Q: What does HSE06 give for oxygen vacancy with incorporated hydrogen near the interface between amorphous Al$_{2}$O$_{3}$ and the amorphous In$_{3}$GaZn$_{2}$O$_{8}$ beneath it (depth in a-Al$_{2}$O$_{3}$ = 1.3 Å, relative to interface 1) (remark: one site in one model)?
A: The total spin moment in charge state +1 is 0.00 Bohr magnetons, the distance from the H atom to its nearest bonded neighbor, Al, in the +1 charge state is 1.587 Å and the IAO atomic charge of H for the defect in charge state +1 is -0.26 e.